Computed values

When BaSrIn<sub>2</sub>P<sub>2</sub> in Imma, no. 74 is calculated with SCAN+rVV10 (remark: doubtful: it includes the strain energy of another functional's geometry), the energy of mixing ΔE<sub>mix</sub> (reference states: SrInP and BaInP, both in space group P4/nmm) is 13.18 meV atom⁻¹.